First-principles data

When Mo₁₃Nb₃ (No. 38) is calculated with PET-MAD-S 1.6 (machine-learned potential), the bulk modulus B_0 is 165 GPa.
We ran PET-OMat-S (machine-learned potential) on Al₄CoGd₂Si₂ (No. 139) and found that its bulk modulus B_0 is 89 GPa.
When Cu₂TlCsBr₄ (No. 23) is calculated with PET-OMat-S (machine-learned potential), the bulk modulus B_0 is 7 GPa.
We ran rVV10 on C₅H₂BrI₂N (No. 14) and found that its bulk modulus B_0 is 15 GPa.
When fcc aluminium is calculated with DFT-PBEsol, the bulk modulus B_0 is 83 GPa. Measurements on it find a bulk modulus of 70 GPa (typical value).
We ran DFT-PBEsol on CoRh₂Ta (No. 40) and found that its bulk modulus B_0 is 284 GPa.
When ScLaSe3 (P21/m) is calculated with SevenNet-l3i5 (machine-learned potential), the bulk modulus B_0 is 43 GPa.
When Ag₃NiHf₈ (No. 123) is calculated with PET-OMat-S (machine-learned potential), the bulk modulus B_0 is 114 GPa.
When CaBaSb (No. 129) is calculated with DFT-r2SCAN, the bulk modulus B_0 is 30 GPa.
We ran rev-vdW-DF2 on CdGeBr₄ (No. 12) and found that its bulk modulus B_0 is 19 GPa.
We ran DFT-PBEsol on Cd₂Ni₃Cu₃ (No. 47) and found that its bulk modulus B_0 is 156 GPa.
We ran DFT-PBEsol on In₂Rh₄HfSi (No. 123) and found that its bulk modulus B_0 is 199 GPa.